- KCuSe (R-3c): r2SCAN+rVV10 mass density 3.55 g/cm^3, formation energy with respect to competing phases 118 meV/atom, cohesive energy per atom 3.28 eV/atom